First-principles data

formula & symmetry & system & functional & remark & result \\
\hline
Ga$_3$Bi$_2$SbSe$_6$Te$_3$ & P31m & - & LDA & - & density of states N(E) averaged over approximately E$_F$ ± 0.4 eV 0.143 states/eV per atom \\
Hg$_3$Se$_2$Te & Pmm2 & substitutional Al impurity at the Hg site ($\mathrm{Al_{Hg}}$) (site 4 of 4), site fraction 1/12 & r2SCAN & doubtful & energy of substitution -1.1 eV \\
CsAuZnTe2 & Cmme & Hg substituting for Au, 12.5% Hg & r2SCAN50 & doubtful & calculated widest gap in the density of states around E$_F$ 2.849 eV \\
InSnBi & I4mm & (100) surface, 3.6 Å film & r2SCAN+SOC & - & E$_{vac}$ − E$_F$ 4.0 eV \\
VPd(100) surface & Pnma & d$_{slab}$ = 13.8 Å & HSE06 & - & density of states N(E) averaged over approximately E$_F$ ± 0.2 eV 0.491 states/eV per atom; spin polarization around the Fermi energy -4.04 %; maximum local spin moment 2.542 Bohr magnetons \\
Ba$_2$LaTi$_2$O$_7$ & I4/mmm & - & r2SCAN & - & cell parameter a 3.978 Å; unit-cell edge length c 21.11 Å \\
Cd$_4$HgSTe$_4$(11$\bar{2}$0) surface & R3m & d$_{slab}$ = 9.0 Å & HISS & - & electron affinity χ 3.8 eV \\
ZrNi$_5$Si & P4/mmm & neutral Ni-on-Si antisite defect ($\mathrm{Ni_{Si}}$), 28-atom cell, μ$_i$ = μ$_i$(pure element) & WC & doubtful: it includes the strain energy of another functional's geometry & formation energy 2.6 eV \\
In5GaP2Sb4 & Pmm2 & neutral Ga-on-P antisite (next to 2 Ga and 2 In), 24-atom cell, from the pure elements & r2SCAN & - & formation energy 1.2 eV \\
PtBiS(001) surface & P2$_1$3 & d$_{slab}$ = 9.4 Å & PBEsol & - & density of states N(E) averaged over approximately E$_F$ ± 0.2 eV 0.362 states/eV per atom \\
CaMg$_2$Al$_2$N$_4$ & Cm & - & HSE06 & - & calculated widest gap in the density of states around E$_F$ 3.420 eV; calculated gap between the highest occupied and lowest unoccupied levels 3.420 eV \\
Cu$_4$MnTe$_2$Se$_2$ & C2 & - & TM & - & density of states N(E) averaged over approximately E$_F$ ± 0.4 eV 0.474 states/eV per atom; spin polarization around the Fermi energy 37.41 %; maximum local spin moment 3.645 Bohr magnetons \\
PtPd$_3$Ni$_4$(100) surface & I4/mmm & d$_{slab}$ = 7.5 Å & r2SCAN+rVV10 & - & density of states N(E) averaged over approximately E$_F$ ± 0.2 eV 0.977 states/eV per atom; spin polarization around the Fermi energy -68.51 %; maximum local spin moment 1.143 Bohr magnetons \\
TaW4N5 & P-6m2 & neutral W vacancy (site 1 of 2), 40-atom cell, from the pure elements & r2SCAN & - & formation energy -2.1 eV \\
MnRh$_2$Al & Fm$\bar{3}$m & - & r2SCAN+rVV10 & - & net spin moment 1.1 μB/atom \\
Cu$_2$Ti$_3$O$_8$ & C2/m & neutral Li at an interstitial site ($\mathrm{Li_{i}}$), 26-atom host supercell & PBEsol & not the ground state & calculated gap between the highest occupied and lowest unoccupied levels 0.000 eV \\
Hf3RuPd2 & P4/mmm & - & PBEsol & - & K$_0$ 178 GPa \\
Ta2NbO6 & P42/mnm & neutral Ta vacancy, 36-atom cell & HSEsol & - & density of states N(E) averaged over approximately E$_F$ ± 0.4 eV 0.173 states/eV per atom \\
YAlSi(110) surface & I4$_1$md & d$_{slab}$ = 4.3 Å & SOGGA & - & E$_{vac}$ − E$_F$ 3.8 eV \\
Nb$_5$WC$_3$ & P3m1 & neutral Nb-on-W antisite defect ($\mathrm{Nb_{W}}$), 36-atom host supercell & HSE06 & - & density of states N(E) averaged over approximately E$_F$ ± 0.4 eV 0.295 states/eV per atom \\
LaFe2AlO6 & Imm2 & (100) surface, 8.4 Å film & HSE03 & - & maximum local spin moment 4.109 Bohr magnetons \\
SrMoNiP$_2$ & I$\bar{4}$m2 & neutral Ni-site vacancy ($\mathrm{V_{Ni}}$), 25-atom host supercell & r2SCAN & - & density of states N(E) averaged over approximately E$_F$ ± 0.4 eV 0.465 states/eV per atom \\
Ba$_2$CaCr$_2$O$_6$ & I4/mmm & neutral O-site vacancy ($\mathrm{V_{O}}$) (next to 1 Cr), 44-atom host supercell & HISS & - & calculated widest gap in the density of states around E$_F$ 1.641 eV; calculated gap between the highest occupied and lowest unoccupied levels 0.139 eV; cell spin magnetic moment 24 Bohr magnetons; maximum local spin moment 3.056 Bohr magnetons \\
Hf$_3$S$_3$Se$_2$Te & Cm & two-dimensional (2D) nanosheet, layer count 1 & r2SCAN+D3(BJ) & - & calculated lowest direct bandgap 0.569 eV \\
Zr$_2$WMo$_3$ & R$\bar{3}$m & - & LDA & - & density of states N(E) averaged over approximately E$_F$ ± 0.4 eV 0.617 states/eV per atom \\
SrAuBi$_2$ & P4/nmm & - & PBEsol & - & K$_0$ 46 GPa \\
KAgF$_6$(11$\bar{2}$0) surface & R$\bar{3}$m & d$_{slab}$ = 11.5 Å & HSE06 & - & calculated lowest direct bandgap 3.505 eV \\
RuCoGaGe & F$\bar{4}$3m & substitutional Hg impurity at the Ga site ($\mathrm{Hg_{Ga}}$), site fraction 1/8 & r2SCAN & - & energy of substitution 2.1 eV \\
FeCo2Pd2Pt & Cm & - & EAM (force field) & doubtful: the cell and its end members may not have kept one structure & mixing enthalpy with respect to P3m1 FeCo$_2$Pd$_3$ and P3m1 FeCo$_2$Pt$_3$ 9.309 meV atom⁻¹ \\
SnSi$_4$ & Imma & neutral Si-site vacancy ($\mathrm{V_{Si}}$) (site 4 of 4), 50-atom host supercell & r2SCAN & - & calculated gap between the highest occupied and lowest unoccupied levels 0.000 eV \\
FePd$_3$Pt & Cm & - & MACE-MPA-0 (machine-learned potential) & - & transverse sound velocity v$_t$ of the polycrystalline aggregate 2.266 km/s; Debye temperature from elastic constants 307.7 K \\
HfRuRhIn & F$\bar{4}$3m & neutral Ru-on-Hf antisite defect ($\mathrm{Ru_{Hf}}$), 32-atom host supercell & PBEsol & doubtful: the average over energy may be far from the value at the Fermi level itself, and can even change the other way & density of states N(E) averaged over approximately E$_F$ ± 0.4 eV 0.419 states/eV per atom \\